Calculated properties

rVV10 gives C9H5N (space group P-1) (+3% biaxial strain in the (010) plane, other dimensions held) a mean electron effective mass of 2.26 m_e.

DFT (PBEsol) predicts that MgGeO3 (space group R3) (R3 order with 88% unlike pairs) has a mean electron effective mass of 0.31 m_e.